Computed values

polar Pca2₁ HfO₂ containing Mg on 3.12% of cation sites together with compensating O-site vacancies on 1.56% of O sites (film orientation (111), biaxial strain -2%, one Hf₃₁MgO₆₃ SQS, switching path: uniform, via Pbcm, oxygen through the cation planes) was studied in HSE06 on r²SCAN+rVV10 geometries, where its theoretical band gap Eg (at the transition state) equals 5.14 eV. Zn-Ta co-doped wurtzite GaN with 16.7% Zn and 8.33% Ta on the cation sites (fully relaxed, single Ga₃₆Zn₈Ta₄N₄₈ SQS, single domain) was studied in r²SCAN+rVV10 (remark: not checked against measurements), where its piezoelectric tensor component e33 equals 0.90 C/m2, its piezoelectric tensor component e31 equals -0.37 C/m2, its piezoelectric tensor component e15 equals -0.25 C/m2 and its e31,f piezoelectric coefficient of a substrate-clamped film equals -0.65 C/m2. Within harmonic transition-state theory on r²SCAN+rVV10//rev-vdW-DF2, the elementary step CH₃OH* + * → CH₃O* + H* on NbSi₂(101̄2) with Si termination (remark: the same calculation in rev-vdW-DF2 missed its lab check on barriers) is found to have a log10 k_fwd (s⁻¹) at 200 °C of 9.9, a log10 k_fwd (s⁻¹) at 300 °C of 10.4, a log10 k_fwd (s⁻¹) at 400 °C of 10.7, a log10 of the reverse reaction rate per site in s⁻¹ at unit coverages and 300 °C of -2.4 and a log10 of the reactive sticking probability at 300 °C of -0.5. The reaction HBr(g) → Br(surface) + 1/2 H2(g) on initially unpassivated aluminum (111) surface with bromine adsorbed to an areal density of 10.9 atoms/nm² (periodic surface cell, 0.83 nm² in area) was studied in r²SCAN+rVV10 (remark: this method missed its lab check; a rebuilt layer, which a real surface needn't reach), where its avg. reaction energy, zero to current coverage equals -1.39 eV. Within rev-vdW-DF2, the SiClF₃ adsorbate on the Si termination of hexagonal MoSi₂(101̄1) (remark: this method missed its lab check on binding energies) is found to have a free energy of adsorption with harmonic vibrational contributions at 200 °C and 10 Pa of 0.88 eV, a free energy of adsorption with harmonic vibrational contributions at 300 °C and 10 Pa of 1.11 eV and a free energy of adsorption with harmonic vibrational contributions at 400 °C and 10 Pa of 1.33 eV. wurtzite Ga0.75Sc0.25N with La on 16.7% of the cation sites (stress-free, one quasi-random Ga28Sc12La8N48 cell) was studied in DFT-PBEsol (remark: not checked against measurements), where its electromechanical coupling factor kt² equals 8.8 %. an isolated Cu adatom at an In-alloyed A-type step edge on Cu(111) (In in alternate edge sites) was studied in transition-state theory on PBEsol with r²SCAN+rVV10's prefactor (remark: the same calculation in r2SCAN+rVV10 missed its lab check on barriers; the adatom is metastable, as it's lower once it enters or rearranges the surface; the added element's arrangement is assumed; the prefactor is assumed, and may be tenfold off), where its interlayer mass-transport rate per path, exchange mechanism, downward, at 25 °C equals 1.5e+09 s⁻¹, its interlayer mass-transport rate per path, exchange mechanism, downward, at 100 °C equals 6.3e+09 s⁻¹, its interlayer mass-transport rate per path, exchange mechanism, downward, at 250 °C equals 3.3e+10 s⁻¹ and its interlayer mass-transport rate per path, exchange mechanism, downward, at 400 °C equals 8.2e+10 s⁻¹. Within r²SCAN+rVV10, wurtzite-type GaN with Sc substituting 16.7% of the cations in c-axis-oriented columns (no applied stress or strain, modeled with a Ga₄₀Sc₈N₄₈ cell) is found to have a mean BEC of Ga perpendicular to c of 2.67 e, a mean Born dynamical charge of Ga along [0001] or [001] (c axis) of 2.76 e, a mean BEC of Sc perpendicular to c of 3.05 e, a mean Born dynamical charge of Sc along [0001] or [001] (c axis) of 3.31 e, a mean BEC of N perpendicular to c of -2.73 e and a mean Born dynamical charge of N along [0001] or [001] (c axis) of -2.85 e.